Crystal  Space group  Theory  Remark  ΔE_mix vs. R3m PbSi4C5 and R3m PbGe4C5 [meV atom⁻¹]
PbSi2Ge2C5  R3m  r²SCAN+rVV10  doubtful: it includes the strain energy of another functional's geometry  17.65